Compound, System, Method, Remark, Result
isolated neutral Y–Ba diatomic system, "lowest electronic state obtained, classical binary collision, repulsive part of the potential only, energy in the centre-of-mass frame", scalar-relativistic LDA, not checked against measurements, σ_MT(E = 100 eV) 5.85 Å²; σ_MT(E = 300 eV) 3.59 Å²; σ_MT(E = 1000 eV) 1.91 Å²; σ_MT(E = 3000 eV) 1.02 Å²
dissociation of adsorbed Ru(OH) into Ru* and OH* on Ru(0001), -, rev-vdW-DF2, this method puts whole depositions too far uphill, reaction energy at infinite separation of the adsorbed species 0.32 eV
electron-induced loss of a singly charged fluorine cation from gas-phase CH2FO leaving neutral HCHO and 2 free electrons, parent molecule: fluoromethoxy radical, ωB97M-V//ωB97X-D3(BJ), not checked against measurements, thermochemical threshold at 0 K 19.33 eV
a-In-Zn-O (cation ratio In:Zn = 1:1), "O atom (bonded to 3 In and 1 Zn at 2.07 to 2.20 Å), quenched structure 3, no defects", LAK on r2SCAN geometries, "such values missed their lab check; a learned potential made the glass; the sign means little, as η is near 1", C_Q (e²qQ/h) of ¹⁷O 1.16 MHz